First-principles data

| formula | space group | case | theory | remark | result |
|---|---|---|---|---|---|
| BaSrCa₄P₂Sb₂ | I4mm | - | HSE | - | theoretical smallest valence-to-conduction band gap at the same k-point 2.333 eV |
| WReSeS3 | - | sheet | TASK | - | density of states N(E) averaged over approximately EF ± 0.2 eV 0.488 states/eV per atom |
| LaCdIn | P6₃mc | - | PBEsol+D3(BJ) | doubtful: it includes the strain energy of another functional's geometry | E_f -0.48 eV atom⁻¹ |
| Sn₄S₂OSe₃Te₂ | Pm | (001) in-plane biaxial strain of +0.8% | r²SCAN+rVV10 | - | V/N 25.7 Å3/atom |
| InGa5BAs7 | R3m | - | GFN1-xTB (tight binding) | - | V/N 22.6 Å3/atom |
| Ba2TiSnO6 | P4/mmm | +1.5% uniaxial strain along [001], other dimensions held | rigid-ion Morse (force field) | - | E_strained − E_unstrained 2.271 meV/atom; axial stress under uniaxial loading (tensile positive) 3.518 GPa |
| C₂₄H₁₂B₂N₄S₄ | P1̄ | - | rVV10 | - | theoretical smallest valence-to-conduction band gap at the same k-point 0.605 eV |
| NiCo4Pd | P3m1 | on the lattice of PtCo4Pd | DFT-LDA | - | density of states N(E) averaged over approximately EF ± 0.2 eV 0.959 states/eV per atom; spin polarization P close to the Fermi level -63.71 %; largest on-site spin moment 1.828 μ_B |
| Ni₃Pt₂Ga | Cmmm | - | PET-OMat-S (machine-learned potential) | without LO-TO splitting | highest phonon wavenumber at q = 0 (without LO–TO splitting) 242 1/cm |
| Rb₂CrCl₂Br₂ | I4/mmm | AFM stacking of FM (001) layers | r²SCAN | - | total magnetic moment per atom 0.00 μB/atom |
| TiCrB₄ | P6/mmm | - | HSE | - | density of states N(E) averaged over approximately EF ± 0.4 eV 0.251 states/eV per atom |
| Ti₂CuAl | P2₁/m | +2.4% [100] uniaxial strain | r²SCAN | - | density of states N(E) averaged over approximately EF ± 0.2 eV 0.719 states/eV per atom; E_strained − E_unstrained 3.257 meV/atom; axial stress under uniaxial loading (tensile positive) 2.644 GPa |